Computed values

r²SCAN gives hydrogen at an interstitial site (H_i) in M'-thulium tantalate (remark: 4f moments left out) an E_b of one added H atom of -2.29 eV, a volume change on inserting one H atom of 5.9 Å³ and a Δμ_tot of the cell upon incorporation of a single H atom of 1 μ_B.
r²SCAN gives interstitial H in Ti2MoB4C (R3m) (remark: in a cell of 72 atoms) an E_b of one added H atom of -1.09 eV and a volume change on inserting one H atom of 2.3 Å³.
r²SCAN predicts that interstitial H in Mg11Zn4ScS16 (I4/mmm) has an E_b of one added H atom of -0.79 eV, a volume change on inserting one H atom of 9.8 Å³ and a Δμ_tot of the cell upon incorporation of a single H atom of 0.00 μ_B.
r²SCAN predicts that hydrogen at an interstitial site (H_i) in Re9Al8Si10 (I4mm, No. 107) has an E_b of one added H atom of -1.70 eV, a volume change on inserting one H atom of 3.5 Å³ and a Δμ_tot of the cell upon incorporation of a single H atom of 0.00 μ_B.
LDA predicts that hydrogen at an interstitial site (H_i) in Sc6Ta2C7 (Fm-3m, No. 225) has an E_b of one added H atom of 1.74 eV, a volume change on inserting one H atom of -0.7 Å³ and a Δμ_tot of the cell upon incorporation of a single H atom of -3.14 μ_B.
r²SCAN predicts that hydrogen at an interstitial site (H_i) in VMn4Co14 (P-1, No. 2) has an E_b of one added H atom of -0.33 eV, a volume change on inserting one H atom of 3.0 Å³, a Δμ_tot of the cell upon incorporation of a single H atom of 0.79 μ_B and a net moment loss −ΔM on addition of one H atom of -0.79 μ_B.
r²SCAN gives hydrogen at an interstitial site (H_i) in Ti12Co14Al33 (P4/mmm, No. 123) an E_b of one added H atom of 0.14 eV, a volume change on inserting one H atom of 2.4 Å³ and a Δμ_tot of the cell upon incorporation of a single H atom of 0.63 μ_B.
PBEsol predicts that interstitial H in AcB6 (Pm-3m) has an E_b of one added H atom of -1.46 eV, a volume change on inserting one H atom of 2.8 Å³ and a Δμ_tot of the cell upon incorporation of a single H atom of 0.00 μ_B.
r²SCAN gives interstitial H in RhRu3Te8 (R-3) an E_b of one added H atom of -0.94 eV, a volume change on inserting one H atom of 4.1 Å³ and a Δμ_tot of the cell upon incorporation of a single H atom of 0.00 μ_B.
r²SCAN predicts that hydrogen at an interstitial site (H_i) in YZr2V3N3 (Pmm2, No. 25) has an E_b of one added H atom of 0.93 eV, a volume change on inserting one H atom of -0.3 Å³ and a Δμ_tot of the cell upon incorporation of a single H atom of 0.19 μ_B.
r²SCAN predicts that hydrogen at an interstitial site (H_i) in Nb2Co3Ge (P6_3/mmc, No. 194) has an E_b of one added H atom of 0.01 eV, a volume change on inserting one H atom of 2.8 Å³, a Δμ_tot of the cell upon incorporation of a single H atom of 0.06 μ_B and a net moment loss −ΔM on addition of one H atom of -0.06 μ_B.
r²SCAN gives hydrogen at an interstitial site (H_i) in Be3BN3 (R3m, No. 160) (remark: in a cell of 28 atoms) an E_b of one added H atom of -2.57 eV and a volume change on inserting one H atom of 10.7 Å³.
PBEsol gives hydrogen at an interstitial site (H_i) in MgCd2BeTe4 (I-4, No. 82) (remark: may include the filling of a band) an E_b of one added H atom of -1.53 eV.
r²SCAN gives interstitial H in TiVC2 (I41/amd) (remark: in a cell of 16 atoms) an E_b of one added H atom of -1.40 eV and a volume change on inserting one H atom of 3.6 Å³.
r²SCAN predicts that hydrogen at an interstitial site (H_i) in Ra2InTaO6 (Fm-3m, No. 225) has an E_b of one added H atom of -2.86 eV, a volume change on inserting one H atom of 14.3 Å³ and a Δμ_tot of the cell upon incorporation of a single H atom of 1 μ_B.
r²SCAN predicts that interstitial H in MgCd3Te4 (I-42m) has an E_b of one added H atom of -1.95 eV, a volume change on inserting one H atom of 18.8 Å³ and a Δμ_tot of the cell upon incorporation of a single H atom of 1 μ_B.
r²SCAN gives interstitial H in Ni2FeGa (P4/mmm) (remark: in a cell of 8 atoms) an E_b of one added H atom of -0.15 eV and a volume change on inserting one H atom of 0.5 Å³.
r²SCAN gives hydrogen at an interstitial site (H_i) in Sc2Zr6C7 (Fm-3m, No. 225) an E_b of one added H atom of 1.17 eV, a volume change on inserting one H atom of -0.5 Å³ and a Δμ_tot of the cell upon incorporation of a single H atom of 0.00 μ_B.
r²SCAN gives interstitial H in Al2Si2O7 (P21/c) an E_b of one added H atom of -2.76 eV, a volume change on inserting one H atom of 3.0 Å³ and a Δμ_tot of the cell upon incorporation of a single H atom of 1 μ_B.
r²SCAN predicts that hydrogen at an interstitial site (H_i) in CaY4Pt3 (I4/mcm, No. 140) has an E_b of one added H atom of 0.98 eV, a volume change on inserting one H atom of -0.2 Å³ and a Δμ_tot of the cell upon incorporation of a single H atom of 0.00 μ_B.
r²SCAN predicts that hydrogen at an interstitial site (H_i) in Li6MgTe4 (P-4m2, No. 115) has an E_b of one added H atom of -1.89 eV, a volume change on inserting one H atom of 3.8 Å³ and a Δμ_tot of the cell upon incorporation of a single H atom of 1 μ_B.
r²SCAN predicts that interstitial H in Ir5Be3Si2 (R-3m) has an E_b of one added H atom of -1.45 eV, a volume change on inserting one H atom of 3.2 Å³ and a Δμ_tot of the cell upon incorporation of a single H atom of 0.00 μ_B.
r2SCAN+rVV10 predicts that hydrogen at an interstitial site (H_i) in B2AsP (Pna2_1, No. 33) (remark: may include the filling of a band) has an E_b of one added H atom of -2.27 eV.
r²SCAN gives hydrogen at an interstitial site (H_i) in CoNiBeSi (P2_1, No. 4) an E_b of one added H atom of -0.34 eV, a volume change on inserting one H atom of 2.7 Å³ and a Δμ_tot of the cell upon incorporation of a single H atom of 0.17 μ_B.
r²SCAN predicts that hydrogen at an interstitial site (H_i) in beta-thorium orthosilicate has an E_b of one added H atom of -2.63 eV, a volume change on inserting one H atom of 2.2 Å³ and a Δμ_tot of the cell upon incorporation of a single H atom of 1 μ_B.
r²SCAN predicts that interstitial H in Ca6Ni16Si7 (Fm-3m) has an E_b of one added H atom of 1.41 eV, a volume change on inserting one H atom of -2.2 Å³ and a Δμ_tot of the cell upon incorporation of a single H atom of -0.83 μ_B.
r²SCAN gives hydrogen at an interstitial site (H_i) in Ca3Au2Ga9 (Immm, No. 71) an E_b of one added H atom of -0.45 eV, a volume change on inserting one H atom of 10.1 Å³ and a Δμ_tot of the cell upon incorporation of a single H atom of 0.00 μ_B.
r²SCAN predicts that hydrogen at an interstitial site (H_i) in alpha-tungsten monoboride (I4_1/amd, No. 141) has an E_b of one added H atom of -1.79 eV, a volume change on inserting one H atom of 2.7 Å³ and a Δμ_tot of the cell upon incorporation of a single H atom of 0.00 μ_B.
LDA gives hydrogen at an interstitial site (H_i) in TiNbB4 (Pmmm, No. 47) an E_b of one added H atom of -1.54 eV, a volume change on inserting one H atom of 2.2 Å³ and a Δμ_tot of the cell upon incorporation of a single H atom of 0.00 μ_B.
r²SCAN predicts that hydrogen at an interstitial site (H_i) in TmRh2P2 (I4/mmm, No. 139) (remark: 4f moments left out) has an E_b of one added H atom of -1.30 eV, a volume change on inserting one H atom of 4.3 Å³ and a Δμ_tot of the cell upon incorporation of a single H atom of 0.00 μ_B.
r²SCAN gives hydrogen at an interstitial site (H_i) in LaAuAl3 (I4mm, No. 107) an E_b of one added H atom of -0.15 eV, a volume change on inserting one H atom of 2.0 Å³ and a Δμ_tot of the cell upon incorporation of a single H atom of 0.00 μ_B.
r²SCAN gives hydrogen at an interstitial site (H_i) in tantalum tetratelluride (P4/ncc, No. 130) an E_b of one added H atom of -0.94 eV, a volume change on inserting one H atom of 13.1 Å³ and a Δμ_tot of the cell upon incorporation of a single H atom of 0.00 μ_B.